First-principles data

LDA gives TiGeO4 (Cmmm) (remark: doubtful: it includes the strain energy of another functional's geometry) an energy relative to the I$\bar{4}$m2 phase of -47.57 meV per atom.